{"formula": "ordered LiTa0.5Nb0.5O3", "sg": "R3, #146", "case": "superlattice period 1 + 1", "xc": "DFT (PBEsol)", "remark": "doubtful", "CBM effective mass [m_0]": 1.22}
{"formula": "AlO3Sb", "sg": "Pm-3m, #221", "xc": "PBEsol+D3(BJ)", "CBM effective mass [m_0]": 0.15}
{"formula": "Al2BrP", "sg": "Pmn2_1, #31", "xc": "PBE+D3", "CBM effective mass [m_0]": 0.97}
{"formula": "strontium peroxide", "sg": "I4/mmm, #139", "xc": "DFT (PBEsol)", "CBM effective mass [m_0]": 0.59}
{"formula": "ordered Ba0.5Sr0.5ZnNF", "sg": "P2_1/m, #11", "case": "superlattice period 2 + 2", "xc": "DFT (PBE)", "CBM effective mass [m_0]": 0.29}
{"formula": "CaF4I4PbSn2", "sg": "P4mm, #99", "case": "superlattice period 2 + 2", "xc": "rev-vdW-DF2", "CBM effective mass [m_0]": 0.45}
{"formula": "ordered Sn0.5Ge0.25Si0.25O2", "sg": "Pm, #6", "xc": "DFT (r2SCAN)", "CBM effective mass [m_0]": 0.26}
{"formula": "lanthanum yttrium oxide", "sg": "P3m1, #156", "case": "superlattice period 1 + 1", "xc": "DFT (PBEsol)", "CBM effective mass [m_0]": 0.97}